compound; space group; case; method; total (electronic + ionic) dielectric constant
Si2CN4; Aea2; -0.5% biaxial strain in the (001) plane; DFT-PBEsol; 7
BaSrCa₂Zn₂Te₆; Amm2; -; r2SCAN+D3(BJ); 13